Q: What does PBE give for CoPt2NiSi4 (space group Pm)?
A: The electronic density of states near the Fermi level (within about 0.4 eV) is 0.288 states/eV per atom.

Task: estimate the PET-MAD-S 1.6 (machine-learned potential) result for a Nb_Ta center in tantalum monophosphide (space group I4_1md) (1 of 18 replaced).
Answer: substitution energy E_sub -0.2 eV

Q: What does PBE+D3(BJ) give for a sheet of iron monosulfide (space group P4/nmm) (layer count 5) (remark: doubtful)?
A: The nearest-neighbor distance averaged over all atoms is 2.157 angstrom, the distance between the outermost atomic planes is 21.99 angstrom and the mean interlayer d-spacing is 4.887 angstrom.

Q: What does PBEsol give for the ordered Mg0.2Hg0.8Te(100) surface (space group I-4m2) (9.2 Å thick film)?
A: The nearest-neighbor distance averaged over all atoms is 2.764 angstrom, the z_max − z_min of the slab's atomic positions is 7.501 angstrom and the shortest interatomic distance is 2.748 angstrom.

Q: What does WC give for the (11-20) surface of NiAgAl2 (space group R-3m) (8.4 Å film)?
A: The electronic density of states near the Fermi level (within about 0.2 eV) is 0.525 states/eV per atom.

Task: estimate the PBEsol result for a neutral Si vacancy (site 1 of 2) in Ge3Si3N8 (space group C2) (28-atom cell).
Answer: M_tot per cell 4.001 μ_B and highest spin moment of any atom 0.489 μ_B

Q: What does TPSS give for a neutral O_i center in Pt2Al3 (space group P-3m1) (30 atoms per supercell)?
A: The electronic density of states near the Fermi level (within about 0.4 eV) is 0.207 states/eV per atom.

Q: What does PBE give for the FePt2Ni(110) surface (space group P4/mmm) (7.7 Å thick film)?
A: The nearest-neighbor distance averaged over all atoms is 2.617 angstrom, the z_max − z_min of the slab's atomic positions is 5.692 angstrom and the shortest interatomic distance is 2.601 angstrom.